## WSTe in R3m, free-standing 2D crystal, 3-layer
r2SCAN results
remark: doubtful
electron work function: 5.94 eV

## HfTi2N3 in P-3m1, (10-10) surface, 7.9 Å film
PBEsol results
electron work function: 4.08 eV

## BiGa, slab model of the (110) surface, around 11 Å in thickness
PBE results
electron work function: 3.98 eV

## Fe3Sn in P63/mmc, (0001) surface, 4.3 Å film
r2SCAN results
electron work function: 4.57 eV

## ordered Zr0.5Ti0.5Si2(010) in P2_1/m, 7.3 Å slab
PBEsol results
electron work function: 4.41 eV

## NiCoAsI in P3m1, free-standing 2D crystal, 1L
rev-vdW-DF2 results
remark: doubtful
electron work function: 3.91 eV

## TiNbSi4 in Amm2, (010) surface, 7.0 Å film
PBE results
electron work function: 4.72 eV

## Be2B, slab model of the (111) surface, approximately 11 Å thick, with Mn on the outermost Be sites
PBEsol results
electron work function: 3.89 eV